Simulation summary

1. ordered Mo0.5W0.5S0.5Se1.5 in P3m1, 1/1 superlattice: PBE+D3(BJ) mean electron mass 0.53 electron masses
2. HgAlGaS4 in I-4, 1/1 superlattice: PBE mean electron mass 0.22 electron masses
3. K2Cu2MnCdS4 in P-4m2, 1 + 1 superlattice: PBEsol mean electron mass 2.13 electron masses
4. ordered Al0.5Ga0.5N in P-4m2, 3/3 superlattice: r²SCAN mean electron mass 0.27 electron masses
5. ordered Hf0.5Zr0.5Ge0.5Si0.5O4 in I-4, 1/1 superlattice: r²SCAN (remark: doubtful) mean electron mass 2.86 electron masses
6. ordered SnS0.25Se0.25Te0.5 in Pm: rev-vdW-DF2 mean electron mass 0.21 electron masses
7. ordered Ge0.5Sn0.25Si0.25O2 in P1, 2/2 superlattice: RPBE mean electron mass 0.63 electron masses
8. SrSe2 in I4/mmm: optB88-vdW mean electron mass 0.45 electron masses
9. Sc2AlGaO6 in R3: PBE mean electron mass 0.61 electron masses
10. ordered Cd0.25Hg0.25Zn0.5Se0.5Te0.5 in Pm, 1/1 superlattice: r²SCAN mean electron mass 0.07 electron masses
11. ordered Mg0.25Cd0.75Se0.5S0.5 in P-42m, 2/2 superlattice: PBE mean electron mass 0.13 electron masses
12. ordered Hf0.5Zr0.5SnS3Se in P3m1, 1/1 superlattice: vdW-DF-cx mean electron mass 0.56 electron masses